Computed values

We ran SCAN on the (11-20) surface of NaSbSeTe (R3m) (6.3 Å film) (remark: doubtful: it includes the strain energy of another functional's geometry) and found that its surface formation energy is 0.47 J m⁻². We ran GGA-PBE on germanium substituting for boron in NaMgBO3 (C2/c, monoclinic) (16.7% Ge substitution) and found that its calculated largest energy gap near the Fermi level is 2.042 eV and its calculated energy gap between occupied and unoccupied states is 0.668 eV. We ran PET-MAD-S 1.6+D3(BJ) (machine-learned potential) on ordered Hf0.5Zr0.5Se2 (P21/m, monoclinic) and found that its formation energy is -1.50 eV atom⁻¹. When the YNbO4 (100) surface (P21, monoclinic) (film thickness 15.3 Å) is calculated with GGA-PBEsol, the surface formation energy is 1.05 J m⁻². We ran GGA-PBE on Pt substituting for Co (site 1 of 2) in NbCo3 (P4/mmm) (under -2% of biaxial strain in the (001) plane, 4.17% Pt) and found that its average DOS within approximately ±0.4 eV of the Fermi level is 1.034 states/eV per atom. We ran rSCAN on ordered Al0.5Ga0.5P (P-4m2, tetragonal) and found that its Γ-point frequency of the computational cell's topmost phonon branch is 439.4 cm^-1 and its formation energy referenced to the F-43m phases of AlP and GaP is 2.461 meV/atom. When PbBiFeZrO6 (Imm2, orthorhombic) is calculated with BLYP (remark: doubtful: it relaxed to a cell whose proportions differ from the given one's by over 8%), the cell volume per atom is 16.0 Å³ per atom. When the PdRu3 (111) surface (Pm-3m, cubic) (film thickness 8.7 Å) is calculated with GGA-PBE, the average DOS within approximately ±0.2 eV of the Fermi level is 1.539 states/eV per atom. In experiments on ZrO2 (phase not stated), the electron affinity is 2.5 eV. We ran DFT-LDA on the (010) surface of monoclinic ZrO2 (P21/c) (10.4 Å film) and found that its electron affinity is 1.80 eV. When V2O3 (R-3c) is measured, the ordered moment is 1.2 μB (for V). When corundum V2O3 (R-3c) is calculated with DFT-LDA, the average DOS within approximately ±0.4 eV of the Fermi level is 0.620 states/eV per atom, the spin polarization near the Fermi level is 8.53 % and the highest spin moment of any atom is 0.870 Bohr magnetons. When Sc6TiAlN8 (Fm-3m, cubic) is calculated with DFT-LDA (remark: doubtful: it includes the strain energy of another functional's geometry), the formation energy is -2.14 eV atom⁻¹. When the YHg (110) surface (Pm-3m, cubic) (film thickness 15.6 Å) is calculated with r2SCAN meta-GGA, the work function φ is 3.59 eV. We ran DFT-LDA on a 2D sheet of FeCl2 (R-3m, rhombohedral) (3 ML) and found that its calculated VBM–CBM gap is 0.00 eV. When the (100) surface of IrPd2NiGe2 (P4/nmm) (3.7 Å film) is calculated with GGA-PBEsol, the average DOS within approximately ±0.2 eV of the Fermi level is 0.721 states/eV per atom. When a 2D sheet of Ge2Sb2S5 (P-3m1, trigonal) (1 layer thick) is calculated with rev-vdW-DF2, the mean nearest-neighbour distance is 2.688 angstrom, the vertical height h between the lowest and highest atoms is 12.81 angstrom and the length of lattice vector a is 3.865 angstrom. We ran PW91 on a neutral titanium vacancy (site 3 of 3) in ordered Zr0.25Ti0.75O2 (Cm, monoclinic) (supercell of 36 atoms) and found that its total spin moment per cell is 4 Bohr magnetons and its highest spin moment of any atom is 0.400 Bohr magnetons.